Calculated properties

Calculations on ScAc3O6 (space group R3) with r²SCAN yield a calculated density of 8.07 g/cm3, an E_compound − E_competing phases of 135 meV per atom and a cohesive energy E_c of 6.74 eV atom⁻¹.